## adsorbed Rh cluster of 3 atoms on alpha-cristobalite SiO2 (101) having 4.9 NH2 sites per nm²
r2SCAN+rVV10 results
remark: the surface is metastable, as it has a lower form; this method missed its lab check; reactions weren't searched for, so a lower one may exist
energy difference E(surface bonds broken) − E(lowest intact form): -0.55 eV

## a 2-atom Sn cluster on Ru(0001), with a full layer of H in fcc hollows
r2SCAN+rVV10 results
remark: this method missed its lab check; reactions weren't searched for, so a lower one may exist
energy difference E(surface bonds broken) − E(lowest intact form): 0.27 eV

## Cu_3 cluster on OH/H-terminated Si(100)-(2×1) (one OH and one H per dimer, all OH on the same side of the dimer row)
r2SCAN+rVV10 results
remark: this method missed its lab check; reactions weren't searched for, so a lower one may exist
energy difference E(surface bonds broken) − E(lowest intact form): -0.60 eV